ordered Ba₁.₅Sr₀.₅HfSe₄ (Pm); SOGGA11-X (remark: doubtful: it includes the strain energy of another functional's geometry); formation energy referenced to the P21/m phases of Ba₂HfSe₄ and Sr₂HfSe₄ 0.090 meV/atom